First-principles data

Task: estimate the DFT (PBEsol) result for HfAl<sub>2</sub> in No. 191 (remark: without LO-TO splitting).
Answer: highest zone-center phonon 408 cm⁻¹